bare Ag(111), ordered monolayer of the phosphonic acid C11H23O3P (R-PO(OH)2 → RPO3H* + ½ H2, R = undec-10-enyl), 3.47 molecules per nm², 1 per cell by rev-vdW-DF2 (remark: this kind of calculation missed its lab check) => monolayer thickness (from the uncoated surface's top atom to the molecules', not counting H) 11.6 Å